{"formula": "NiFeS2", "sg": "#227", "xc": "PET-OMat-S (machine-learned potential)", "remark": "without LO-TO splitting", "top optical phonon [cm⁻¹]": 310}